{"formula": "As3 B5 Ga1 P3", "sg": "P3m1, #156", "case": "+1.5% uniaxial strain along [0001]", "xc": "DFT (PBEsol)", "volume [Å³/atom]": 13.9}
{"formula": "Hf1 O6 Sn1 Zn2", "sg": "R3, #146", "case": "at 4 GPa", "xc": "PET-OMAD-S (machine-learned potential)", "volume [Å³/atom]": 11.1}
{"formula": "O6 Sn1 Sr1 Ti2", "sg": "P4/mmm, #123", "xc": "SevenNet-l3i5 (machine-learned potential)", "volume [Å³/atom]": 12.3}
{"formula": "Cu1 Ge1 S5 Sb2", "sg": "P3m1, #156", "case": "+1% biaxial strain in the (0001) plane", "xc": "rev-vdW-DF2", "volume [Å³/atom]": 20.9}